Computed values

Compound	Symmetry	System	Method	Result
ZnAu4Mg3	P4/mmm, tetragonal	-	DFT-HSE06	computed energy gap 0.00 eV
InNb12Sb3	Pmmm, orthorhombic	neutral In-on-Nb antisite defect (site 5 of 5), 32-atom supercell, elemental reference states	PET-OMAD-S (machine-learned potential)	defect formation enthalpy ΔHf 1.28 eV